DFT results

Calculations on the SrMn(CO₃)₂(101̄4) surface (space group R3̄, rhombohedral) (O termination above O and SrMnC₂O₂) with r2SCAN+U yield an out-of-plane displacement of outer oxygen atoms (positive away from the slab centre) of -0.29 Å.

Calculations on a vacancy on the arsenic sublattice (V_As) in chernovite (YAsO₄) (in the growth that favours it most) with r2SCAN with HSE06 band edges (remark: further charges may be stable) yield a formation energy in the -5 charge state with the Fermi level at the valence band maximum of 26.40 eV.

With HSE06, we obtain for a (001) slab of rankinite (Ca₃Si₂O₇) (O termination above Ca and SiO₂, from the bulk band edges) an electron affinity of 0.75 eV.

With r2SCAN with HSE06 band edges, we obtain for an oxygen interstitial (Oᵢ) in YScO₃ (space group Ibca, orthorhombic) (remark: further charges may be stable) an E(0/−2) - E_VBM of 2.11 eV and an E_CBM - E(0/−2) of 3.50 eV.

Calculations on the (001) surface of Hf3Ni4Sb4 (space group I-42m) (ending in half a plane of Ni over Sb, from the bulk band edges) with HSE06 yield an ionisation energy of 4.28 eV.

With r2SCAN+U, we obtain for the TiNb₃O₆(213̄4) surface (space group R3̄, rhombohedral) (TiO₂ (out of TiNb₃O₆) termination above NbO₂ (out of TiNb₃O₆), TiNb₂O₄ (out of TiNb₃O₆), Nb₃O₄ (out of TiNb₃O₆) and TiNb₃O₆) a calculated E_g(surface) of 0.76 eV.

Calculations on the RbBF₄(100) surface (space group Pnma, orthorhombic) (Rb termination above F) with r2SCAN yield a surface energy γ of 0.25 J/m².

With r2SCAN+U, we obtain for the MnVF₅(001) surface (space group C2/c, monoclinic) (half a plane of MnF termination above F) an out-of-plane displacement of outer fluorine atoms (positive away from the slab centre) of -0.07 Å and an out-of-plane displacement of outer manganese atoms (positive away from the slab centre) of -1.09 Å.

Calculations on S vacancy in BaCa2ZnS4 (space group Cmcm) (site 4a at 0 0 0) with DD-RSH-CAM (remark: further charges may be stable; The perfect crystal gains by a distortion that a defect or a carrier set off in another calculation, so it is probably unstable at 0 K, and these numbers are for the undistorted form) yield an E(+2/+1) - E_VBM of 2.62 eV and an E_CBM - E(+2/+1) of 1.11 eV.

Calculations on the Rb₆HgSe₄(101̄0) surface (space group P6₃mc, hexagonal) (Rb termination above 2 Rb, from the bulk band edges) with r2SCAN+rVV10 yield an electron affinity of 1.35 eV.

Calculations on the HfS₂(0001) surface (space group P6₃/mmc, hexagonal) (S termination above Hf, from the bulk band edges) with HSE06 yield an electron affinity of 5.09 eV.

Calculations on a nitrogen dopant on an oxygen site (N_O) in beta-Bi₂O₃ (site 4d at 0 0.5 0.4, in the growth that favours it most) with r2SCAN with HSE06 band edges yield a formation energy in the +3 charge state with the Fermi level at the valence band maximum of -0.23 eV, a formation energy in the +2 charge state with the Fermi level at the valence band maximum of 0.54 eV, a formation energy in the 0 charge state with the Fermi level at the valence band maximum of 3.45 eV and a formation energy in the -1 charge state with the Fermi level at the valence band maximum of 4.49 eV.